First-principles data

| formula | case | functional | remark | association energy (Si(Hf)⁻² + Ti(Hf)⁻¹ → (Si(Hf)–Ti(Hf))⁻³, energy released on pairing) [eV] |
|---|---|---|---|---|
| baddeleyite-type HfO2 | complex of a silicon atom occupying a hafnium lattice site and a titanium atom occupying a hafnium lattice site | hybrid DFT (HSE06) | some electrons of Si_Hf–Ti_Hf(-3) may be the host's own; some electrons of Si_Hf(-2) may be the host's own | -0.09 |